Simulation summary

DFT (PBEsol) run on Al2HfIn2V2 (#44) finished: heat of formation = -0.09 eV per atom
HSE06 hybrid DFT run on La2GaSi (Pmc21) finished: heat of formation = -0.78 eV per atom
DFT (PBEsol) run on AlGeLa (#194) finished: heat of formation = -0.72 eV per atom
r2SCAN meta-GGA run on Hg2SnTe4Zn (#115) finished: heat of formation = -0.19 eV per atom
r2SCAN meta-GGA run on KCdSbBrCl5 (P1) finished: heat of formation = -1.38 eV per atom
HSE06 hybrid DFT run on N6Nb5V (#189) finished: heat of formation = -1.24 eV per atom
HSE06 hybrid DFT run on Cs2Li2MgZnS4 (C222) finished: heat of formation = -1.39 eV per atom
r2SCAN meta-GGA run on Ge2Pb3Se2Te3 (#160) finished: heat of formation = -0.35 eV per atom
rSCAN run on LiScSe2 (#164) finished: heat of formation = -1.83 eV per atom
MS-PBEl run on GeSi2Zr (#139) finished: heat of formation = -0.14 eV per atom
r2SCAN meta-GGA run on Mg3Te5Zn2 (#119) finished: heat of formation = -0.84 eV per atom
r2SCAN meta-GGA run on CdCsNaO2 (#12) finished: heat of formation = -1.30 eV per atom
PET-MAD-S 1.6 (machine-learned potential) run on Cs2HfF6 (P-3m1) finished: heat of formation = -3.74 eV per atom
HSE06 hybrid DFT run on PtTiZn (#164) (remark: doubtful: it includes the strain energy of another functional's geometry) finished: heat of formation = -0.82 eV per atom
DFT-LDA run on CInLaN2O2 (#156) finished: heat of formation = -1.52 eV per atom
PBEsol+D3(BJ) run on In3Al2P4Sb (Imm2) (remark: doubtful: it includes the strain energy of another functional's geometry) finished: heat of formation = -0.19 eV per atom
DFT-LDA run on TaNb3AsBi3 (Pmm2) (remark: doubtful: it includes the strain energy of another functional's geometry) finished: heat of formation = 0.10 eV per atom
r2SCAN meta-GGA run on Cd4Mo (#229) finished: heat of formation = 0.59 eV per atom
LAK run on zirconium carbide (#191) (remark: doubtful: it includes the strain energy of another functional's geometry) finished: heat of formation = -0.15 eV per atom; vs observed: ZrC (Fm-3m): formation enthalpy = -48.5 kcal/mol (298 K)
LAK run on Be2Cd2SSe3 (#156) finished: heat of formation = -0.77 eV per atom
r2SCAN meta-GGA run on Ag2CdPbS2Se2 (#42) finished: heat of formation = -0.34 eV per atom
PET-MAD-S 1.6 (machine-learned potential) run on BiGe2S5Sb (#8) finished: heat of formation = -0.26 eV per atom
r2SCAN meta-GGA run on KLiS2Zn (#119) finished: heat of formation = -1.33 eV per atom
r2SCAN meta-GGA run on ZrAuGe2 (P4/mmm) finished: heat of formation = -0.36 eV per atom